Calculated properties

Q: What does LAK give for AuTlGa (#74) (remark: doubtful: it includes the strain energy of another functional's geometry)?
A: The mixing energy relative to AuTl2 and AuGa2 in the I4/mcm structure is 37.83 meV per atom.

Q: What does DFT (PBE) give for Au2Tl3Ga (#42) (remark: doubtful: the cell and its end members may not have kept one structure)?
A: The mixing energy relative to AuTl2 and AuGa2 in the I4/mcm structure is 38.24 meV per atom.

Task: estimate the DFT (PBE) result for Au2TlGa3 (#42) (remark: doubtful: the cell and its end members may not have kept one structure).
Answer: mixing energy relative to AuTl2 and AuGa2 in the I4/mcm structure 35.08 meV per atom